Computed values

According to r2SCAN+rVV10, Rb3Ac3NpSe8 in R-3m has a heat of formation of -1.97 eV/atom. According to r²SCAN, ZrCoRu2B in P4/mmm has a small-sphere absorption in water over the 400–700 nm range of 6.7 μm²/μm³ and a small-sphere absorption in water over the 700–1350 nm range of 4.1 μm²/μm³. According to r²SCAN, Mg3Ag2Al4 in C2/m has a width of the hyperbolic frequency range of 0.00 eV and an avg. Im ε_inter for λ from 800 to 2500 nm of 78. At the r²SCAN level, Ca5CuO6 in C2/m shows a slope of Eg versus pressure of -3.3 meV/GPa, a calculated bandgap volume deformation potential αV of 0.38 eV, a calculated logarithmic volume derivative of the minimum direct bandgap of 0.50 eV, a normalized volume derivative of the magnetic moment, (V/M)(dM/dV) of 0.05 and a K of 117 GPa. At the r2SCAN+U level, CaMn2PuO6 in R3 shows a heat of formation of -2.73 eV/atom. At the r2SCAN+rVV10 level, C13H9NO4 in P-1 shows a B0 of 16 GPa. At the r²SCAN level, Ca3In in P63/mmc shows a CIELAB lightness L* of 79, an a* of 13, a CIELAB yellow-blue coordinate b* of 11 and a CIELAB chroma of 17. At the r²SCAN level, ZnSeO4 in Cmcm shows an a-axis electron effective mass of 0.32 m_e, a b-axis electron effective mass of 0.42 m_e and an electron mass parallel to the c-axis of 0.48 m_e.